DFT results

V7Pd9 (I4/mmm, no. 139) / PBEsol (remark: without LO-TO splitting) / highest Γ-point phonon frequency 265 cm^-1
In4GaP5 (I-4, no. 82) / SevenNet-l3i5+D3(BJ) (machine-learned potential) (remark: without LO-TO splitting) / highest Γ-point phonon frequency 333 cm^-1